Q: What does DFT (PBE) give for Ti4Pt3CoSi8 in Pm?
A: The mean distance from the Co site to its 6 nearest neighbours is 2.359 Å.